First-principles data

A Ge-on-N substitution in β-trisilicon tetranitride (at the N site with 3 Si neighbors (average distance 1.73 Å), spin moment 1 μB in the 0 charge state and 0 μB in the -1 charge state, with the -1 charge state in a metastable structure) was studied in DD-r2SCAN (remark: one charge is never the lowest (negative U)), where its mass-weighted displacement ΔQ between the charge states (0/-1) equals 0.92 amu^½ Å and its largest displacement of an atom between the charge states (0/-1) equals 0.13 Å.